DFT results

We ran PBE on a substitutional zirconium impurity at the hafnium site in HfFe₂ (Fd-3m, #227) (1 in 8) and found that its density of states within about 0.4 eV of the Fermi energy is 0.864 states/eV per atom, its spin polarization ratio near the Fermi energy is -10.70 %, its net magnetic moment of the simulation cell (spin only) is 24.51 μ_B and its maximum local spin moment is 1.773 μ_B. We ran LDA on TiSi (Cmmm) and found that its density of states within about 0.4 eV of the Fermi energy is 0.591 states/eV per atom.